DFT results

Formula	System	Theory	Remark	Quadrupole coupling C_Q of ¹⁷O [MHz]	Field-gradient asymmetry η
amorphous InGaZnO_x (In/Ga/Zn molar ratio 1/3/2)	O atom (bonded to 1 Ga and 3 Zn; to 1 Ga and 2 Zn without the defect; 3.77 Å from the defect) at an O vacancy (charge 0; the missing O was bonded to 1 Ga and 3 Zn; nearest metals Zn at 1.4 Å, Ga at 1.6 Å, Zn at 2.0 Å, Zn at 2.0 Å and Ga at 3.1 Å)	r2SCAN	such values missed their lab check; a learned potential made the glass	-3.97	0.85